amorphous Si52La43Ti5 oxynitride with 38% N
functional: a learned potential
density: 4.651 g cm⁻³
atomic density (N): 70.303 atoms/nm³
average cation CN: 5.413

amorphous Al40.1Si2.6O41.3N16
functional: r2SCAN+rVV10
remark: a learned potential made the glass
density: 3.08 g cm⁻³

amorphous Ge18In16Se37S29
functional: r2SCAN+rVV10
remark: a learned potential made the glass
density: 4.179 g cm⁻³
elastic modulus (E): 22.427 GPa
average number of nearest neighbors per atom: 2.970
mean nearest-neighbour bond distance: 2.462 angstrom
energy of formation ΔEf: -0.351 eV/atom

amorphous Hf53W28Ge12Ti7 oxide
functional: r2SCAN+rVV10
remark: a learned potential made the glass; the cells have voids
density: 6.94 g cm⁻³